GGA-PBEsol gives Mg₃Pt₂Al intermetallic [Fd3̄m, No. 227] (structure optimized with r2SCAN) a resistivity–mean free path product, constant-λ approximation of 18.0 ×10⁻¹⁶ Ω m².
GGA-PBEsol predicts that LaPtSn intermetallic [P6̄2m, No. 189] (structure optimized with r2SCAN) has a ρ₀λ product along a (constant mean free path approximation) of 66.8 ×10⁻¹⁶ Ω m², a ρλ along the c axis at constant λ of 25.4 ×10⁻¹⁶ Ω m² and a ρ×λ figure of merit (constant mean free path, from the isotropic average of the conductivity tensor) of 43.3 ×10⁻¹⁶ Ω m².
r²SCAN gives the barium copper phosphide BaCu₈P₄ [I4/m, No. 87] (structure optimized with r2SCAN) a ρ₀λ product along a (constant mean free path approximation) of 31.5 ×10⁻¹⁶ Ω m², a ρλ along the c axis at constant λ of 12.6 ×10⁻¹⁶ Ω m² and a ρ×λ figure of merit (constant mean free path, from the isotropic average of the conductivity tensor) of 20.9 ×10⁻¹⁶ Ω m².
r²SCAN gives BaNiO3-type barium titanium selenide (structure optimized with r2SCAN) (remark: without dispersion, so weakly bound layers or chains may lie too far apart) a ρ₀λ product along a (constant mean free path approximation) of 164 ×10⁻¹⁶ Ω m², a ρλ along the c axis at constant λ of 60.2 ×10⁻¹⁶ Ω m² and a ρ×λ figure of merit (constant mean free path, from the isotropic average of the conductivity tensor) of 104 ×10⁻¹⁶ Ω m².
HSE predicts that Cu3P [P-3m1] (r2SCAN structure) (remark: the lattice has imaginary phonons at 295 K in one or more functionals) has a ρ₀λ product along a (constant mean free path approximation) of 14.0 ×10⁻¹⁶ Ω m², a ρλ along the c axis at constant λ of 20.2 ×10⁻¹⁶ Ω m² and a ρ×λ figure of merit (constant mean free path, from the isotropic average of the conductivity tensor) of 15.6 ×10⁻¹⁶ Ω m².
r²SCAN gives AuTe2I [Pmma] (r2SCAN structure, axes b < c < a) (remark: without dispersion, so weakly bound layers or chains may lie too far apart; its Fermi surface is small, so slight doping could change this greatly) a ρ₀λ product along a (constant mean free path approximation) of 547 ×10⁻¹⁶ Ω m², a ρ₀λ product along b (constant mean free path approximation) of 141 ×10⁻¹⁶ Ω m², a ρλ along the c axis at constant λ of 262 ×10⁻¹⁶ Ω m² and a ρ×λ figure of merit (constant mean free path, from the isotropic average of the conductivity tensor) of 236 ×10⁻¹⁶ Ω m².
LAK gives Ti3O [P-31c] (r2SCAN structure) a ρ₀λ product along a (constant mean free path approximation) of 49.8 ×10⁻¹⁶ Ω m², a ρλ along the c axis at constant λ of 22.9 ×10⁻¹⁶ Ω m² and a ρ×λ figure of merit (constant mean free path, from the isotropic average of the conductivity tensor) of 35.8 ×10⁻¹⁶ Ω m².
r2SCAN+SOC predicts that β-calcium (remark: not checked against measurements; the lattice has imaginary phonons at 295 K in one or more functionals) has a resistivity–mean free path product, constant-λ approximation of 11.0 ×10⁻¹⁶ Ω m².
LAK predicts that Ba3Pb5 [Cmcm] (r2SCAN structure, axes b < a < c) has a ρ₀λ product along a (constant mean free path approximation) of 47.3 ×10⁻¹⁶ Ω m², a ρ₀λ product along b (constant mean free path approximation) of 34.9 ×10⁻¹⁶ Ω m², a ρλ along the c axis at constant λ of 35.9 ×10⁻¹⁶ Ω m² and a ρ×λ figure of merit (constant mean free path, from the isotropic average of the conductivity tensor) of 38.6 ×10⁻¹⁶ Ω m².
r²SCAN predicts that the nickel palladium telluride NiPdTe [Pnma, No. 62] (r2SCAN-relaxed structure, b < c < a) has a ρ₀λ product along a (constant mean free path approximation) of 22.2 ×10⁻¹⁶ Ω m², a ρ₀λ product along b (constant mean free path approximation) of 12.1 ×10⁻¹⁶ Ω m², a ρλ along the c axis at constant λ of 18.8 ×10⁻¹⁶ Ω m² and a ρ×λ figure of merit (constant mean free path, from the isotropic average of the conductivity tensor) of 16.6 ×10⁻¹⁶ Ω m².
HSE predicts that Pt2CdZn [P4/mmm] (r2SCAN structure) has a ρ₀λ product along a (constant mean free path approximation) of 13.9 ×10⁻¹⁶ Ω m², a ρλ along the c axis at constant λ of 9.40 ×10⁻¹⁶ Ω m² and a ρ×λ figure of merit (constant mean free path, from the isotropic average of the conductivity tensor) of 12.0 ×10⁻¹⁶ Ω m².
r²SCAN gives Nb [Im-3m] (r2SCAN structure) a resistivity–mean free path product, constant-λ approximation of 3.97 ×10⁻¹⁶ Ω m².